Computed values

Compound & Symmetry & System & Method & Remark & Result \\
\hline
VSiO3 & R-3 & temperature: 300 & Boltzmann equation in r2SCAN+U & without scattering by spins & average κ_lat (r2SCAN+U, 300 K) 32.4 W/(m·K); lattice thermal conductivity along the least conductive direction at 300 K (BTE, r2SCAN+U) 31.30 W/(m·K); ratio of maximum to minimum directional lattice thermal conductivity at 300 K from the Boltzmann transport equation with r2SCAN+U 1.05 \\
BiScO3 (bismuth scandate) & R3c, #161 & - & G₀W₀@r2SCAN, with spin-orbit coupling where it matters, averaged at 300 K, over all directions & - & direction-averaged hole mass from G0W0 3.20 m_0 \\
Fe2CoRh & P4/mmm & - & DFT (r2SCAN) & - & V/N 12.4 Å³/atom \\
Sr2EuMgSi2O8 & P-1 & - & DFT (r2SCAN) & - & crystal density 4.98 g/cm^3; decomposition energy ΔE_d (compound minus competing phases) 0 meV/atom; cohesive energy 6.06 eV per atom \\
ordered Mg0.125Cd0.875Te2 & R-3, #148 & - & r2SCAN+rVV10 & - & magnetization M 0.00 μB per atom \\
RuN3Cl2 & C2/m, #12 & - & DFT (r2SCAN) & - & optical dielectric constant calculated with r2SCAN 3.94 \\
ordered Ga0.25Al0.75N & Pm, #6 & - & hybrid DFT (HSE06) & - & ΔE_f -1.27 eV per atom \\
MgCoCr4O8 & F-43m, #216 & temperature: 300 & Boltzmann equation in PET-OMat, on a structure that the potential relaxed and DFT didn't & without scattering by spins & mean LTC at 300 K (phonon Boltzmann equation, machine-learned force field) 43.41 W/(m·K); lattice thermal conductivity along the most conductive direction at 300 K from the Boltzmann transport equation with a machine-learned potential 43.41 W/(m·K); lowest principal lattice thermal conductivity (LTC) at 300 K from a phonon BTE calculation with a machine learning potential (MLP) 43.41 W/(m·K); anisotropy factor κ_lat(max)/κ_lat(min) at T = 300 K from the BTE with MLIP force constants 1.00; average isotopically pure lattice thermal conductivity at 300 K (BTE, machine-learning potential) 43.84 W/(m·K); a-axis lattice thermal conductivity at 300 K (BTE, machine-learned potential) 43.41 W/(m·K) \\